According to MS1, a neutral carbon interstitial defect (C_i) in FePt4Pd4 intermetallic (#139) (cell size N_atoms = 27) has a near-Fermi-level density of states (DOS, window half-width ≈ 0.4 eV) of 0.890 states/eV per atom, a spin polarization around the Fermi energy of -14.41 % and a maximum atom-resolved spin moment of 3.478 Bohr magnetons. At the r²SCAN+SOC level, SrZnSn2 (P21/m) shows a near-Fermi-level density of states (DOS, window half-width ≈ 0.4 eV) of 0.231 states/eV per atom. According to DFT (PBEsol), Se substituting for N (next to 2 Ti and 2 Zr) in ZrTi2N4 (Cmcm) (1 in 24) has a near-Fermi-level density of states (DOS, window half-width ≈ 0.4 eV) of 0.101 states/eV per atom. According to r²SCAN+rVV10, palladium cobalt nickel germanide (Pd2CoNiGe2) (#115) has a near-Fermi-level density of states (DOS, window half-width ≈ 0.4 eV) of 0.462 states/eV per atom. At the optB88-vdW level, SrYPd2 intermetallic (#6) shows a near-Fermi-level density of states (DOS, window half-width ≈ 0.4 eV) of 0.541 states/eV per atom. According to LAK, MoRu4Al3 intermetallic (#123) has a near-Fermi-level density of states (DOS, window half-width ≈ 0.4 eV) of 0.356 states/eV per atom. According to DFT (LDA), a neutral selenium monovacancy (V_Se) (next to 1 Ta and 2 W) in a sheet of TaWS2Se2 (cell size N_atoms = 36) has a near-Fermi-level density of states (DOS, window half-width ≈ 0.4 eV) of 0.414 states/eV per atom. According to DFT (r2SCAN), a neutral platinum monovacancy (V_Pt) (next to 8 Mg and 4 Pt) in Mg6Pt5Au intermetallic (#10) (cell size N_atoms = 24) has a near-Fermi-level density of states (DOS, window half-width ≈ 0.4 eV) of 0.265 states/eV per atom. At the hybrid DFT (HSE06) level, a neutral H interstitial in Sn3Ge5 (P-4m2) (32-atom cell) shows a near-Fermi-level density of states (DOS, window half-width ≈ 0.4 eV) of 0.108 states/eV per atom. According to DFT (r2SCAN), neutral interstitial aluminum (Al_i) in ordered YGa0.75Al0.25 (#25) (cell size N_atoms = 32) (remark: doubtful: a label or description may not fit the structure that was computed) has a near-Fermi-level density of states (DOS, window half-width ≈ 0.4 eV) of 0.671 states/eV per atom. According to DFT (r2SCAN), a neutral osmium monovacancy (V_Os) in uranium osmium silicide (UOs2Si2) (#12) (cell size N_atoms = 30) has a near-Fermi-level density of states (DOS, window half-width ≈ 0.4 eV) of 0.643 states/eV per atom, a net spin magnetic moment per cell of 0.001 Bohr magnetons and a maximum atom-resolved spin moment of 2.090 Bohr magnetons. At the DFT (r2SCAN) level, silver substituting for copper (Ag_Cu) in Ni3Cu2Ga intermetallic (#164) (on 1 of 12 sublattice sites) shows a near-Fermi-level density of states (DOS, window half-width ≈ 0.4 eV) of 0.482 states/eV per atom.